Calculated properties

Formula, Space group, Case, Functional, Remark, Work function [eV]
Ni-Cu-Al compound Ni3Cu2Al5, #123, "(110) surface plane, film thickness 6.2 Å", DFT-PBE, -, 4.70
copper tin phosphide CuSnP2, #122, "(110) surface plane, film thickness 5.9 Å", DFT-PBE, -, 4.92
W5Mo, Cmmm, "(010) surface, 9.0 Å film", DFT (LDA), -, 5.15
SeS (selenium monosulfide), #123, "(001) surface plane, film thickness 8.2 Å", vdW-DF2, -, 5.27
platinum nickel silicide PtNiSi2, -, "(010) slab, roughly 11 angstroms thick, using the ordered phase's crystallographic axes, outermost silicon atoms replaced by aluminum", DFT (LDA), -, 4.38
FeB-type titanium monosilicide, #62, "(100) surface plane, film thickness 9.6 Å", DFT (LDA), -, 3.25
ordered Sr0.5Ca0.5, #123, "(110) surface plane, film thickness 17.3 Å", DFT-PBE, -, 2.59
SiTe2 (silicon ditelluride), -, two-dimensional crystal, DFT-PBE, -, 4.89
FeSb2 (iron diantimonide), -, "(010) slab, thickness t ≈ 13 Å", DFT-r2SCAN, doubtful, 4.78
indium copper oxide InCu3O2, #166, "(0001) surface plane, film thickness 16.2 Å", DFT-r2SCAN, -, 4.54
L10 PdPt, P4/mmm, "(110) surface, 17.5 Å film", DFT-r2SCAN, -, 5.41
CaPd2Ge2, I4/mmm, "(100) surface, 8.7 Å film", DFT-r2SCAN, -, 4.10
In2GaNSb2, #119, "(100) surface plane, film thickness 8.2 Å", PBE+D3, -, 3.99
ordered Hf0.25Ti0.75, #44, "(100) surface plane, film thickness 9.0 Å", DFT-PBEsol, -, 3.31
PtSb2 (platinum diantimonide), #164, "(11-20) surface plane, film thickness 3.9 Å", DFT-PBE, -, 4.50
Ag-Cu-Sn compound Ag2CuSn, #11, "(010) surface plane, film thickness 6.9 Å", DFT-PBEsol, -, 4.56